## an adlayer of Me-amd on Co/Si-terminated CoSi2(110), 1.21 nm² cell, Me-amd: N,N'-dimethylacetamidinate
rev-vdW-DF2 results
remark: the surface itself rearranges; a forced packing, past saturation
work function (4.1 per nm²): 2.36 eV
mean Bader charge per adsorbate (4.1 per nm²): -0.75 e

## rearranged form of bare β-Si3N4(0001), after replacing 2 N by 3 O at 4.0 places per nm², 1.50 nm² supercell
r2SCAN+rVV10 results
remark: a rebuilt layer, which a real surface needn't reach
mean Bader charge before the modification (surface Si bonded to 1 O of the added atoms): 3.18 e
mean Bader charge after the modification (surface Si bonded to 1 O of the added atoms): 3.24 e
mean length of the intact back bonds to N before the modification (surface Si bonded to 1 O of the added atoms): 1.759 Å
mean length of the intact back bonds to N after the modification (surface Si bonded to 1 O of the added atoms): 1.731 Å

## Ba-substituted m-phase ZrO2 (P21/c) with a Ba cation fraction of 3.12% and a compensating O-vacancy fraction of 1.56%, coherent with the (001) plane of the polar phase at +1% biaxial strain, in its own most stable orientation, one SQS supercell (Zr31BaO63)
GGA-PBEsol results
remark: not checked against measurements
shortest edge of the pseudocubic cell: 5.103 Å
middle edge of the pseudocubic cell: 5.256 Å
longest edge of the pseudocubic cell: 5.329 Å

## vacancy of oxygen at the 180-degree domain wall on (010) in polar orthorhombic (Pca21) HfO2, wall without tetragonal-mode reversal or polar-layer shift, one q = +2 defect per 53 Å² of wall, located at (0.25, 0.25, 0.25) in the non-polar parent cell, 4-fold O site
LDA on r2SCAN+rVV10 geometries results
remark: not checked against measurements; uncorrected for its images' field, which can attract the wall
size of its energy difference between the two domains: 0.000 eV